Crystal  Symmetry  Theory  Result
C12H7CuN6O2  P2_1, #4  r2SCAN+rVV10  gap slope with pressure -82.8 meV/GPa; calculated gap slope with log volume 1.32 eV; hydrostatic bulk modulus 15.9 GPa
La2Ag4In5  Immm  r2SCAN meta-GGA  wavelength (dip in reflectance) 420 nm; reflectance (dip in reflectance) 51 %